| compound | symmetry | case | theory | result |
|---|---|---|---|---|
| Al3Ca2Ge | Cm | - | r²SCAN | net spin moment 0.00 Bohr magnetons per atom |
| GaFe8 | I4/mmm | j: 1.0, double counting: fixed, bands: r2scan, kelvin: 600 | r2SCAN+DMFT at 600 K with J = 1 eV and a fixed double counting | sensitivity of the electrical resistivity to a factor-of-ten decrease in the assumed scattering rate 3 %; paramagnetic-state power factor at 600 K from dynamical mean-field theory 0.1 μW/(cm K²); κel (DMFT, PM phase, T = 600 K) 11.9 W/m·K |
| K3Pt4Pb4 | I-43m | - | r²SCAN | volume 27.4 A^3/atom |
| Co2GdB2 | I4/mmm | - | r2SCAN+DMFT at 600 K with a fixed double counting | sensitivity of the electrical resistivity to a factor-of-ten decrease in the assumed scattering rate 89 % |
| CaAl2O4 | P21/c | temperature: 300 | Boltzmann equation in the hybrid HSE06 | mean relative phonon linewidth at 300 K (BTE, HSE06) 2.80 %; HSE06 BTE fraction of phonon thermal conductivity arising from intermode tunneling at 300 K 43.69 % |
| chalcopyrite ZnSiAs2 | - | - | r2SCAN's bands fitted to HSE06's (with spin-orbit coupling) | Eg of the adopted band structure in HSE06 with spin-orbit interaction 1.72 eV |
| TiCu2Te3 | C2/m | - | r2SCAN+rVV10 | calculated bandgap energy 0.00 eV |
| ReV3 | Fm-3m | - | r²SCAN | ΔEf -0.31 eV atom⁻¹ |